DFT results

When O3SSr4 [Pm-3m, no. 221] is calculated with GGA-PBEsol, the bulk modulus is 74 GPa.
We ran GGA-PBEsol on AgMg4Ni3Sb4 [P-43m, no. 215] and found that its bulk modulus is 85 GPa.